HfGaS2 [R-3m] | r²SCAN+rVV10 | formation enthalpy: -1.2 eV per atom
monoclinic AuPd3Ta4 [Pm] | DFT-HSE06 | electronic density of states near the Fermi level (within about 0.2 eV): 0.562 states/eV per atom
trigonal AlIn2N3 [P3m1] | DFT-r2SCAN | a-axis length: 3.390 Å | c lattice constant: 16.69 Å | calculated density: 5.970 g cm⁻³ | average distance from each atom to its closest neighbor: 2.017 Å | smallest first-neighbour distance of nitrogen: 1.861 Å | maximum distance from N to its first-shell neighbors: 2.190 Å
trigonal Pb2BaTe3 [P-3m1], -0.5% biaxial strain parallel to (0001) | MACE-MPA-0 (machine-learned potential) | cell volume per atom: 38 Å³/atom
monoclinic AuYSrS3 [P21/m] | DFT-r2SCAN | formation enthalpy: -1.8 eV per atom
rhombohedral SrBaPCl [R3m] | DFT-r2SCAN | C33: 42.93 GPa | C44: 18.75 GPa | Poisson's ratio (Hill): 0.254 | aggregate compressional wave velocity VP: 3.915 km/s | polycrystalline shear wave velocity: 2.247 km/s | ΘD (elastic): 232.2 K
tetragonal CoIr3 [I4/mmm], uniaxially strained by +1% along [001] | DFT-HSE06 | electronic density of states near the Fermi level (within about 0.2 eV): 0.542 states/eV per atom | near-EF spin polarization: -15.31 % | largest local magnetic moment (spin contribution): 2.270 Bohr magnetons
monoclinic FeOI [P2/c] | rVV10 | average nearest-neighbor distance at the 2-coordinate I site: 2.772 Å
tetragonal AlWTa2 [P4/mmm] | DFT-r2SCAN | C13: 149.6 GPa | C33: 337.1 GPa | C44: 113.2 GPa | Poisson's ratio (Hill): 0.303 | aggregate compressional wave velocity VP: 4.861 km/s | polycrystalline shear wave velocity: 2.582 km/s
Na2ScRuO6 [P4/mmm], P4/mmm order with 33% unlike pairs | rev-vdW-DF2 | total magnetic moment per atom: 0.0 μB per atom
C6H2B2Cl2O4 [P-1], at 1 GPa | rVV10 (remark: without LO-TO splitting) | maximum zone-center phonon frequency (no LO-TO splitting): 3181 cm⁻¹
BaAl2PbO6 [R-3] | DFT-PBEsol | mh* (harmonic average over directions): 1.614 m_e
rhombohedral Mn6Te5S [R3], +1.6% uniaxial deformation along [11-20], cell otherwise fixed | DFT-PBEsol | theoretical bandgap energy: 0.0 eV
monoclinic GaIn2As3 [C2/m] | PET-OMat-S (machine-learned potential) | formation enthalpy: 0.0 eV per atom
rhombohedral BeCd6S3Te4 [R3m] | PET-MAD-S 1.6 (machine-learned potential) | incompressibility: 47 GPa
orthorhombic IrCoTa2Ge2 [Pmc21], -1.2% biaxial strain parallel to (100) | DFT-r2SCAN | a-axis length: 3.840 Å | b lattice parameter: 7.189 Å | c lattice constant: 6.305 Å | calculated density: 14.47 g cm⁻³ | average distance from each atom to its closest neighbor: 2.456 Å | smallest first-neighbour distance of tantalum: 2.600 Å
triclinic C20H12N4NiS8 [P-1], at p = 3 GPa | HISS | largest local magnetic moment (spin contribution): 0.168 Bohr magnetons
orthorhombic Au5Os2Si [Pbam], in the Fe2Au5Si lattice | HISS | theoretical bandgap energy: 0.0 eV
monoclinic HfNa2Cl4Br2 [C2/m] | DFT (LDA) | theoretical bandgap energy: 3.7 eV
tetragonal Cu2Sc2Ba3O5S2 [I4/mmm] | DFT-r2SCAN | me*: 0.46 m_e
monoclinic C4S6 [P21/c] | HSE06+D3 | theoretical bandgap energy: 2.5 eV
Ba4Ta2O9 [P63/m], +2.4% uniaxial strain along [1-100] | DFT-r2SCAN | energy relative to the unstrained structure: 3.073 meV/atom | longitudinal stress in uniaxial tension (+) or compression (−): 2.266 GPa
full-Heusler Ru2MnSb | DFT-PBEsol | orbital moment of the most magnetic element: 0.035 Bohr magnetons
cubic CdMgGe [F-43m], uniaxially strained by +2.25% along [111] | MS0 | cell volume per atom: 22 Å³/atom